Simulation summary

Formula, System, Method, Remark, Isotropic hyperfine coupling constant of ⁶⁷Zn [MHz], Axial component (A∥ − A_iso)/2 of the ⁶⁷Zn hyperfine tensor [MHz]
wurtzite ZnO, "substitutional Mn impurity at the Zn site, charge +1, spin 2, about Cs symmetry, nucleus: Zn with 4 O at 1.95 to 2.00 Å, 3.32 Å from the atom with the most spin, mean of 2 alike", r2SCAN on HSE06 geometries, the isotropic part lacks core polarization, 2.60, 0.22